First-principles data

r²SCAN molecular dynamics predicts that one impact of a neutral 25 eV Xe atom on initially bare Si(100), with buckled dimers (p(2×2)), after adding 13.5 F per nm² (incident along the normal, on a line that passes 0.72 Å from F 1.0 Å above the top and 1.81 Å from Si 0.2 Å below the top, slab at 0 K, depths below the host's highest atom, negative above it) (remark: one trajectory, not a mean) has a projectile depth at 1.3 fs of -4.50 Å, a projectile depth at 11.6 fs of -3.87 Å, a projectile depth at 22.4 fs of -3.22 Å, a projectile depth at 33.6 fs of -2.58 Å, a projectile depth at 38.6 fs of -2.33 Å and a projectile depth at 47.7 fs of -1.92 Å.

r²SCAN molecular dynamics predicts that one impact of a neutral 25 eV Ar atom on α-quartz SiO2(0001) with 9.7 geminal silanols per nm², after 6.3 exchanges per nm² of OH for Cl (incident along the normal, on a line that passes 1.52 Å from Cl 0.7 Å above the top and 1.33 Å from O 2.2 Å below the top, slab at 0 K, depths below the host's highest atom, negative above it) (remark: one trajectory, not a mean) has a projectile depth at 1.2 fs of -4.05 Å, a projectile depth at 7.1 fs of -3.40 Å, a projectile depth at 13 fs of -2.75 Å, a projectile depth at 19 fs of -2.12 Å, a projectile depth at 25.2 fs of -1.51 Å and a projectile depth at 32.1 fs of -0.94 Å.

r²SCAN molecular dynamics gives one impact of a neutral 25 eV Br atom on uncovered (-111) face of HfO2 in the monoclinic phase (incident at 90° to the surface plane, undeflected path 0.80 Å from O and 1.59 Å from Hf, respectively 1.2 and 1.2 Å beneath the highest host atom, depth positive below that atom, target temperature 0 K) (remark: one trajectory, not a mean) a projectile depth at 1.2 fs of -3.11 Å, a projectile depth at 9.2 fs of -2.48 Å, a projectile depth at 17.3 fs of -1.85 Å, a projectile depth at 25.3 fs of -1.22 Å, a projectile depth at 33.5 fs of -0.59 Å and a projectile depth at 43.7 fs of 0.07 Å.

r²SCAN molecular dynamics gives one impact of a neutral 25 eV Cl atom on bare Cu(111) surface (normal incidence, aimed 0.1 Å from the topmost Cu atom, impact parameters 0.10 Å to top-layer Cu and 1.36 Å to Cu lying 2.1 Å below the top, slab temperature 0 K, depth measured from the topmost host atom (negative above it)) (remark: one trajectory, not a mean) a projectile depth at 0.7 fs of -3.26 Å, a projectile depth at 5.9 fs of -2.63 Å, a projectile depth at 11 fs of -2.00 Å, a projectile depth at 16.5 fs of -1.38 Å, a projectile depth at 18.7 fs of -1.23 Å and a projectile depth at 32.6 fs of -1.59 Å.

r²SCAN molecular dynamics predicts that one impact of a neutral 25 eV Br atom on reconstructed adsorbate-free β-Si3N4(0001) (incident at 90° to the surface plane, undeflected path 1.78 Å from N and 0.46 Å from Si, respectively 0.8 and 1.9 Å beneath the highest host atom, depth positive below that atom, target temperature 0 K) (remark: one trajectory, not a mean) has a projectile depth at 1.2 fs of -2.31 Å, a projectile depth at 9.2 fs of -1.68 Å, a projectile depth at 17.2 fs of -1.05 Å, a projectile depth at 25.2 fs of -0.43 Å, a projectile depth at 34.8 fs of 0.25 Å and a projectile depth at 37.4 fs of 0.39 Å.